slab of Si(111) whose top-layer atoms are each capped with one H, etch step (*Si)3Si• + CH2F2(g) → (*Si)3SiF + CH2F(g) (the dangling bond taking F from CH2F2), simulation box with 1.15 nm² in-plane area
functional: RPBE//r2SCAN+rVV10
remark: not checked against measurements
adsorption energy before reaction (negative if bound): 0.09 eV
reaction energy (from the separated reactants to the separated products): -0.49 eV
reaction energy (from the separated reactants to the adsorbed products, before desorption): -0.41 eV
desorption energy of the gaseous product: -0.08 eV

amorphous Si<sub>3</sub>N<sub>4</sub> substrate covered with NH<sub>2</sub> at 4.3 per nm² and NH at 4.3 per nm², etch step (*N)3Si(NH2) + H2O(g) → (*N)3Si(OH) + NH3(g) (H2O replacing NH2), scission of the 1.72 Å bond at the Si with starting Si-N bonds of 1.72, 1.75, 1.77 and 1.77 Å, in-plane cell area 1.16 nm²
functional: RPBE//r2SCAN+rVV10
remark: not checked against measurements; one patch of a glass that a learned potential made; one site of one small amorphous model; the surface is metastable, as it has a lower form
adsorption energy before reaction (negative if bound): -0.26 eV

Si0.5Ge0.5(100)-(2×1), with one H on each dimer atom, etch step (*Ge)2(*SiH)GeH + HF(g) → (*Ge)2GeHF + *SiH2 (HF breaking the Ge-Si dimer bond), 1.22 nm² cell
functional: HSE06-D3(BJ)//r2SCAN+rVV10
remark: not checked against measurements; one random arrangement of the alloy
adsorption energy before reaction (negative if bound): -0.14 eV
reaction energy (from the separated reactants to the product): -0.35 eV

Ge(111), with one Cl on each top Ge atom, etch step (*Ge)3GeCl + HCl(g) → (*Ge)2GeCl2 + *GeH (HCl breaking the Ge-Ge back bond), 1.25 nm² cell
functional: HSE06-D3(BJ)//r2SCAN+rVV10
remark: not checked against measurements
adsorption energy before reaction (negative if bound): -0.16 eV
reaction energy (from the separated reactants to the product): 1.20 eV

α-cristobalite SiO2(101) with 4.9 single silanols per nm², reaction O-SiMe3* + SiH2(NEt2)2 → O-SiH2(NEt2)* + SiMe3(NEt2) (inhibitor's displacement; following O-H* + SiMe3(NMe2) → O-SiMe3* + HNMe2; the grafted Si is bonded to one O of the surface), 1.63 nm² cell
functional: ωB97M-V//r2SCAN+rVV10
remark: not checked against measurements
adsorption energy before reaction (negative if bound): -1.06 eV
reaction energy (from the separated reactants to the separated products): -0.01 eV
reaction energy (from the separated reactants to the adsorbed products, before desorption): -0.63 eV
desorption energy of the gaseous product: 0.62 eV

bilayer-stepped 4H-SiC(000-1), otherwise H-saturated, reaction SiH4(g) → SiH3* + H* (dissociative adsorption; SiH3 goes to the Si atom and H to the C atom) at an atom of a step's edge and the lower terrace's nearest (bare Si and bare C), slab model with a 2.62 nm² lateral cell
functional: rev-vdW-DF2//r2SCAN+rVV10
remark: not checked against measurements
adsorption energy before reaction (negative if bound): -0.24 eV
reaction energy (from the separated reactants to the product): -3.35 eV

adsorbate-free AlN(10-10), reaction NH3(g) → NH2* + H* (dissociative adsorption; NH2 goes to the Al atom and H to the N atom) at two bonded surface atoms (bare Al and bare N), slab model with a 1.23 nm² lateral cell
functional: rev-vdW-DF2//r2SCAN+rVV10
remark: not checked against measurements
adsorption energy before reaction (negative if bound): -1.82 eV
reaction energy (from the separated reactants to the product): -2.33 eV

(01-12) facet of InF<sub>3</sub>, ligand transfer F* + AlCl(CH3)2 → Cl* + AlF(CH3)2, which hands Cl to a top In atom (originally bonded to 6 F), periodic surface cell, 1.17 nm² in area
functional: RPBE//r2SCAN+rVV10
remark: not checked against measurements
adsorption energy before reaction (negative if bound): -1.18 eV
reaction energy (from the separated reactants to the separated products, in the surface's lowest form found): -0.42 eV

m-HfO<sub>2</sub>(-111) fluorinated to 18.3 F per nm², ligand transfer F* + Al(C2H5)3 → C2H5* + AlF(C2H5)2, which hands C2H5 to a top Hf atom (originally bonded to 5 F and 3 O), periodic surface cell, 1.31 nm² in area
functional: HSE06-D3(BJ)//r2SCAN+rVV10
remark: not checked against measurements; the starting site has a lower form; the surface is metastable, as it has a lower form
adsorption energy before reaction (negative if bound): -1.08 eV
reaction energy (from the separated reactants to the separated products): 0.06 eV
reaction energy (from the separated reactants to the adsorbed products, before desorption): -1.80 eV
desorption energy of the gaseous product: 1.87 eV

TiN(111), with a full layer of NH in the places of the next N, reaction N-H* + Hf(NMe2)4 → N-Hf(NMe2)3* + HNMe2 (first ligand exchange), slab model with a 0.93 nm² lateral cell
functional: RPBE//r2SCAN+rVV10
remark: not checked against measurements
adsorption energy before reaction (negative if bound): 0.79 eV
reaction energy (from the separated reactants to the separated products): 1.15 eV
reaction energy (from the separated reactants to the separated products, at the best site found): 0.61 eV
reaction energy (from the separated reactants to the adsorbed products, before desorption): 2.58 eV

clean α-Al<sub>2</sub>O<sub>3</sub>(0001) surface, reaction SiMe3Cl → SiMe3* + Cl* (dissociative adsorption), slab model with a 1.37 nm² lateral cell
functional: r2SCAN+rVV10
remark: not checked against measurements
adsorption energy before reaction (negative if bound): -1.12 eV
reaction energy (from the separated reactants to the product): -1.80 eV
reaction energy (from the separated reactants to the product, at the best site found): -2.12 eV